First-principles data

Within r2SCAN meta-GGA, Ba2 Cr1 S6 U1 (space group C2/m, no. 12) is found to have a VB1–VB2 splitting in the spin channel of the VBM of 0.02 eV.

Mg30 Mn1 O32 V1 (space group P4/mmm, no. 123) was studied in r2SCAN+U, where its VB1–VB2 splitting in the spin channel of the VBM equals 0.00 eV and its energy spacing ΔE between the α- and β-spin valence-band tops equals 1.15 eV.

Within r2SCAN meta-GGA, sternbergite (AgFe$_2$S$_3$) is found to have a VB1–VB2 splitting in the spin channel of the VBM of 0.00 eV.

Br8 Cs1 Hg2 V1 (space group P$\bar{1}$, no. 2) was studied in r2SCAN+rVV10, where its VB1–VB2 splitting in the spin channel of the VBM equals 0.10 eV.

Within r2SCAN meta-GGA, Ba4 O12 Ru3 Sm1 (space group Cm, no. 8) is found to have a VB1–VB2 splitting in the spin channel of the VBM of 0.02 eV.

Cr1 Cs2 F6 Na1 (space group R$\bar{3}$m, no. 166) was studied in r2SCAN+U, where its VB1–VB2 splitting in the spin channel of the VBM equals 0.00 eV and its energy spacing ΔE between the α- and β-spin valence-band tops equals 2.24 eV.

Mg2 O6 V1 W1 (space group P2$_1$/c, no. 14) was studied in r2SCAN+U, where its VB1–VB2 splitting in the spin channel of the VBM equals 0.07 eV.

Within r2SCAN meta-GGA, Fr2PuF6 (space group P-3m1) is found to have a VB1–VB2 splitting in the spin channel of the VBM of 0.01 eV and an energy spacing ΔE between the α- and β-spin valence-band tops of 2.64 eV.

Within r2SCAN+U, G-type Ce$_2$Si$_2$O$_7$ is found to have a VB1–VB2 splitting in the spin channel of the VBM of 0.00 eV and an energy spacing ΔE between the α- and β-spin valence-band tops of 2.92 eV.

Within r2SCAN meta-GGA, Cu2 Eu1 F2 Se2 Sr1 (space group P4mm, no. 99) is found to have a VB1–VB2 splitting in the spin channel of the VBM of 0.00 eV and an energy spacing ΔE between the α- and β-spin valence-band tops of 1.31 eV.

Within r2SCAN+U, Mn4 O9 Ta2 (space group P$\bar{3}$c1, no. 165) is found to have a VB1–VB2 splitting in the spin channel of the VBM of 0.00 eV.

Mo1 O6 Ti1 V1 (space group P4$_2$nm, no. 102) was studied in r2SCAN+U, where its VB1–VB2 splitting in the spin channel of the VBM equals 0.36 eV.

Within r2SCAN+U, Mg2 O8 V3 (space group C2/m, no. 12) is found to have a VB1–VB2 splitting in the spin channel of the VBM of 0.05 eV.

Br9 Te1 W1 (space group P2$_1$/m, no. 11) was studied in r2SCAN+U+rVV10, where its VB1–VB2 splitting in the spin channel of the VBM equals 0.08 eV.

Co1 Hf1 O8 Sr4 (space group Cmmm, no. 65) was studied in r2SCAN+U, where its VB1–VB2 splitting in the spin channel of the VBM equals 0.00 eV.

Cs2BaNp2S7 (space group I4/mmm) was studied in r2SCAN+rVV10, where its VB1–VB2 splitting in the spin channel of the VBM equals 0.05 eV.